Computed values

- near-interface Si vacancy with added H in an amorphous SiO2/amorphous InGaZnO4 stack, depth in a-SiO2 = 1.8 Å, relative to interface 1: hybrid DFT (HSE06) (remark: one site in one model; the passivant doesn't stay bonded at the defect; includes a wider rearrangement of the stack; its depth differs with its charge; this method missed its lab check) trap energy E_T − E_V for the +3/+1 transition, with respect to the a-InGaZnO4 valence band 0.30 eV
- single oxygen vacancy with an added SH unit near the amorphous Al2O3/amorphous InGaZnO4 heterointerface, depth in a-Al2O3 = 0.6 Å, relative to interface 1: TASK (remark: one site in one model; one charge is only metastable; the glass itself may hold the carrier; the passivant doesn't stay bonded at the defect; the defect moves or rebonds away from this site; includes a wider rearrangement of the stack; its depth differs with its charge; the same calculation in HSE06 missed its lab check) trap energy E_T − E_V for the +5/+3 transition, with respect to the a-InGaZnO4 valence band 0.26 eV